First-principles data

PBE run on TiSi3C4 [P-4m2], point defect Sc_Ti, 1 out of 4 (remark: doubtful: it includes the strain energy of another functional's geometry) finished: substitution energy E_sub = 1.2 eV
LDA run on In3NPAs [P3m1], point defect S_P, 1 out of 4 finished: substitution energy E_sub = -0.9 eV
PET-OMat-S+D3(BJ) (machine-learned potential) run on Pb2SnTiO6 [P4mm], point defect Sc_Sn, 1 out of 4 finished: substitution energy E_sub = -4.1 eV
PBE run on ordered ZnSe0.2Te0.8 [R3m], point defect Hg_Zn (site 1 of 5), 1 out of 20 (remark: doubtful: it includes the strain energy of another functional's geometry) finished: substitution energy E_sub = 0.8 eV
PBE run on MgRh6As4 [P-6m2], point defect Ni_Rh (4-fold site), 1 out of 18 (remark: doubtful: it includes the strain energy of another functional's geometry) finished: substitution energy E_sub = 0.4 eV
PBE+D3 run on chalcopyrite CuGaS2, point defect Hg_Cu, 1 out of 8 (remark: doubtful: it includes the strain energy of another functional's geometry) finished: substitution energy E_sub = 2.0 eV
r2SCAN+SOC run on ThRu2Ge2 [I4/mmm], point defect Bi_Ge, 1 out of 10 (remark: doubtful: it includes the strain energy of another functional's geometry) finished: substitution energy E_sub = 2.1 eV
PBEsol run on NaScO2 [R-3m], point defect Sr_Na, 1-in-7 doping, with +4.5% equibiaxial strain parallel to (0001) finished: substitution energy E_sub = 0.1 eV
r2SCAN run on HfTiO4 [Cm], Pd substituting for Ti (6-fold site), 1 in 8 (remark: doubtful: it includes the strain energy of another functional's geometry) finished: substitution energy E_sub = 9.7 eV
PBE+D2 run on InGaAlN3 [Cm], point defect Ge_In (site 1 of 2), 1 out of 6 (remark: doubtful: it includes the strain energy of another functional's geometry) finished: substitution energy E_sub = 0.3 eV
PBEsol run on VSe2, point defect Al_V in a sheet, +1.6% in-plane biaxial strain, 1 in 12 substituted (remark: not the ground state) finished: substitution energy E_sub = 0.7 eV
PBE+D3(BJ) run on NbS2 [P63/mmc], point defect Ta_Nb, 1 out of 8 finished: substitution energy E_sub = 0.0 eV
PBE run on W2MoGeSi5 [P1], point defect In_Ge, 1 out of 4 (remark: doubtful: it includes the strain energy of another functional's geometry) finished: substitution energy E_sub = 1.6 eV
r2SCAN run on t-Te, point defect Sb_Te, 1 out of 27 (remark: doubtful) finished: substitution energy E_sub = 0.2 eV
PBE+D3(BJ) run on ordered W0.25Mo0.75Se1.5Te0.5 [P3m1], point defect Br_Te (site 1 of 2), 1 out of 6 finished: substitution energy E_sub = 0.4 eV
LDA run on C [R-3m], B substituting for C (site 2 of 2), 1 in 64 (remark: doubtful: it includes the strain energy of another functional's geometry) finished: substitution energy E_sub = 1.2 eV
PBEsol run on TaNb2N3 [P-6m2], point defect Se_N (next to 6 Nb), 1 out of 12 finished: substitution energy E_sub = 4.8 eV
vdW-DF-C09 run on Ta2Se [P4/nmm], point defect Hf_Ta (8-fold site), 1 out of 16 (remark: doubtful: it includes the strain energy of another functional's geometry) finished: substitution energy E_sub = -1.2 eV
r2SCAN run on ordered In0.5GaAl0.5O3 [Cm], point defect Cd_Ga (site 1 of 2), 1 out of 6 (remark: doubtful: it includes the strain energy of another functional's geometry) finished: substitution energy E_sub = 4.7 eV
LDA run on TiSnO4 [Cmmm], V substituting for Ti, 1 in 4 finished: substitution energy E_sub = 2.5 eV
PBEsol run on WO3 [Pmmn], point defect Ta_W, 1-in-8 doping, with -1% equibiaxial strain parallel to (100) finished: substitution energy E_sub = -0.4 eV
PBEsol run on CdZnO2 [P3m1], Cu substituting for Zn, under -2.4% of biaxial strain in the (0001) plane (on the ordered crystal's own axes), 1 in 9 finished: substitution energy E_sub = 2.6 eV
PET-OMat-S (machine-learned potential) run on LiH [R-3m], point defect Mn_Li, 1-in-16 doping, with -2.4% equibiaxial strain parallel to (111) finished: substitution energy E_sub = 1.7 eV
LDA run on MoSeTe [P-6m2], point defect As_Se, 1 out of 8 (remark: doubtful: it includes the strain energy of another functional's geometry) finished: substitution energy E_sub = 1.1 eV